Simulation summary

Ni2SnSb (#187), (11-20)-oriented surface, film thickness 5.9 Å
functional: r2SCAN+rVV10
surface energy σ: 1.49 J/m²

VCr2Mn3 (P4/mmm), Co substituting for Cr, 1 in 8
functional: r2SCAN
remark: doubtful: the cells may be in different spin or electronic states, so their differences needn't come from the stated change
ΔE_sub: -8.07 eV

WAu (#221), (110)-oriented surface, film thickness 9.0 Å
functional: r2SCAN
D(E) averaged from about 0.2 eV below to about 0.2 eV above E_F: 1.106 states/eV per atom

CrVO4-type PVO4, neutral phosphorus antisite on the vanadium site, 36 atoms per supercell
functional: r2SCAN
remark: not the ground state
avg. 1NN radial relaxation around the defect (+ outward, − inward): 0.090 angstrom
maximum change in position of a host atom: 0.472 angstrom

LaCoC2 (#9), (010)-oriented surface, film thickness 8.1 Å
functional: MACE-MPA-0 (machine-learned potential)
surface energy σ: 1.29 J/m²

Rb2MnCu2Te4 (#12), (001)-oriented surface, film thickness 9.6 Å
functional: PET-OMat-S (machine-learned potential)
surface energy σ: 0.13 J/m²

MoRuGe (#187), (11-20)-oriented surface, film thickness 8.4 Å
functional: HSE06
D(E) averaged from about 0.2 eV below to about 0.2 eV above E_F: 0.648 states/eV per atom

TiNi2 (P63/mmc), (10-10) surface, 8.1 Å film
functional: PBEsol
D(E) averaged from about 0.2 eV below to about 0.2 eV above E_F: 1.393 states/eV per atom

FePt3 (#139), (100)-oriented surface, film thickness 7.7 Å
functional: PBEsol+DMFT
calculated bandgap energy: 0.00 eV

Ta2Sn (#139), lead dopant on a tantalum site, 1 out of 18
functional: HSE06
remark: doubtful: it includes the strain energy of another functional's geometry
ΔE_sub: 2.80 eV

IrPt2S6 (#12)
functional: HSE06+D3(BJ)
calculated bandgap energy: 0.00 eV

gray arsenic (#166), atomically thin sheet, 2L
functional: HSE06+D3(BJ)
electron affinity: 3.88 eV

SnSSe (#24), arsenic dopant on a selenium site, 25% As-doped
functional: PBEsol
remark: doubtful: it relaxed to a cell whose proportions differ from the given one's by over 8%
total spin moment per cell: 1 μ_B
maximum local spin moment: 0.444 μ_B

Zr2Ni2Si3 (#11), hafnium dopant on a zirconium site (9-fold site), 1 out of 8
functional: HSE06
ΔE_sub: 0.43 eV

Mg3La4Y (P4/mmm), Sr substituting for La (13-fold site), 1 in 16
functional: r2SCAN+D3(BJ)-ATM+SOC
remark: doubtful: it includes the strain energy of another functional's geometry
ΔE_sub: 0.42 eV

ordered In0.25Ga0.75Se, neutral missing indium atom in a sheet, 32 atoms per supercell
functional: PBEsol
remark: doubtful
total spin moment per cell: 0.498 μ_B
maximum local spin moment: 0.076 μ_B

Na3ScF6 (P21/c), (001) surface, 12.2 Å film
functional: LDA
electron affinity: 1.18 eV

ScHf2NbO8 (C2)
functional: HSE06
a: 5.032 angstrom
unit-cell parameter c: 10.37 angstrom

ordered Zr0.75Ti0.25SSe (#8)
functional: HISS
calculated bandgap energy: 1.32 eV

La2STe2 (Cmc21), (010) surface, 8.8 Å film
functional: HSE06
mean NN distance: 2.890 angstrom
slab thickness between the outermost nuclei: 7.042 angstrom
closest atom–atom distance: 2.649 angstrom

PbCdOCl2 (P21/c), neutral Cl vacancy (2-fold site), 40-atom cell, from the pure elements
functional: SOGGA
remark: doubtful: it includes the strain energy of another functional's geometry
defect formation energy: 3.28 eV

magnesium dicarbide (#136), lead dopant on a magnesium site, 1 out of 16
functional: DD-r2SCANH
calculated max. energy gap near E_F: 3.120 eV
calculated energy gap between occupied and unoccupied states: 3.120 eV

Mg3Y3Au2Ga (#189), (10-10)-oriented surface, film thickness 13.1 Å
functional: optB88-vdW
remark: doubtful: it includes the strain energy of another functional's geometry
surface energy σ: 1.36 J/m²

Ni4Au2Si7, (001)-cut slab, thickness of about 8 Å, with substitution of the outermost Ni by Pt
functional: LDA
D(E) averaged from about 0.2 eV below to about 0.2 eV above E_F: 0.387 states/eV per atom